Within r2SCAN+rVV10, PbTiO4 (space group P21/c) is found to have an atomic volume of 12.0 Å³/atom.
Within HSEsol, SnCd8Mg27Te36 (space group P-4m2) is found to have a computed band gap of 1.58 eV.
Within r2SCAN+rVV10, CdNa2 (space group P63/mmc) is found to have an atomic volume of 28.5 Å³/atom.
Mo2CuLuO8 (space group I-4) was studied in r²SCAN, where its atomic volume equals 11.7 Å³/atom.
Within r²SCAN, the (110) surface of Mo2Zn3Ga (space group P4132) (slab: large) is found to have an energy of carbon adsorption with the regularized-restored SCAN (r²SCAN) functional of 1.79 eV, an energy of oxygen adsorption with the regularized-restored SCAN (r²SCAN) functional of -1.23 eV and a difference in adsorption energies (C minus O) at the r²SCAN level of 3.02 eV.
Within GGA-PBEsol, NaY2S3 (space group P-3m1) is found to have a formation energy per atom of -1.98 eV atom⁻¹.
Within GGA-PBEsol, GaRu2Dy2Si3 (space group P21/m) is found to have a modulus of elasticity in shear of 76 GPa and an elastic modulus (E) of 190 GPa.
Within r²SCAN, the (110) surface of PbVO3 (space group P4mm) is found to have an ionization potential (IP) of 4.35 eV.
InNaS2 (space group R-3m) was studied in r²SCAN, where its volumetric mass density equals 4.01 g cm⁻³, its signed distance to the hull of all other phases (positive above) equals -72 meV/atom and its E_coh equals 3.45 eV atom⁻¹.
ordered Mg0.5Zn0.5BeSe1.5S0.5 (space group Pm) was studied in r2SCAN+rVV10, where its K0 equals 71 GPa.
TiFeSr2O6 (space group Fm-3m) was studied in r²SCAN, where its formation energy per atom equals -2.83 eV atom⁻¹.
Li2WO4 (lithium tungstate) (space group I-4) was studied in r²SCAN, where its K0 equals 35 GPa.
Ni8TiZr7CAs7 (space group Pm) was studied in GGA-PBEsol, where its volumetric mass density equals 8.15 g cm⁻³, its signed distance to the hull of all other phases (positive above) equals 76 meV/atom and its electronic DOS g(EF) equals 0.49 per eV per atom.
SnYLaBaOS (space group Cmcm) was studied in r2SCAN+rVV10 (remark: the magnetic order is undecided), where its highest magnetic moment on any atom equals 0.11 μB, its μ0M equals 0.04 T and its abs((N_↑ − N_↓)/(N_↑ + N_↓)) at EF equals 5 %.
Ca2Pt(OH)2S2 (space group C2/m) was studied in HSE, where its computed minimum direct band gap equals 2.92 eV.
Within r2SCAN+rVV10, BaLu2Hf4S12 (space group Cmcm) is found to have a magnetization M of 0.00 Bohr magnetons per atom.
Within r²SCAN, Nb7VN12 (space group Pm) is found to have a formation energy per atom of -1.09 eV atom⁻¹.
HgZn7Te8 (space group F-43m) was studied in r2SCAN+rVV10, where its computed band gap equals 1.36 eV.
Re4TiN3 (space group P-6m2) was studied in r²SCAN, where its modulus of elasticity in shear equals 237 GPa and its elastic modulus (E) equals 590 GPa.
Within r²SCAN, the (001) TcWTaC2N surface (space group Amm2) is found to have a surface formation energy of 2.31 J/m^2.
the (11-21) Ca8Ba4H21F3 surface (space group P-62m) was studied in r²SCAN (remark: perhaps lowered by a distortion), where its surface formation energy equals 0.49 J/m^2.
Cs2SrTaO4F (space group Cmcm) was studied in r²SCAN, where its modulus of elasticity in shear equals 21 GPa and its elastic modulus (E) equals 55 GPa.
Within r²SCAN, WTi3C4 (space group P63mc) is found to have a modulus of elasticity in shear of 215 GPa and an elastic modulus (E) of 521 GPa.
SrRuO3 (SRO) (space group C2221) was studied in r²SCAN, where its formation energy per atom equals -2.02 eV atom⁻¹.